CoPt3Cu3 (Imm2), +1.5% biaxial strain in the (001) plane / DFT (PBEsol) / first-shell Co bond distance (max.): 2.704 Å / perpendicular strain ε_⊥ along the (001) normal: -1.606 %
BC2As (Pmm2) / DFT (PBEsol) (remark: without LO-TO splitting) / top zone-centre optical mode: 964 1/cm
WMoTa2S8 (P3m1), -1% biaxial strain in the (0001) plane / PBE+D3(BJ) / volume per atom: 17.8 A^3/atom
WMoSeTe3 (P3m1), +2.4% biaxial strain in the (0001) plane / rev-vdW-DF2 / average of the two in-plane principal stresses (tension taken as positive): 3.611 GPa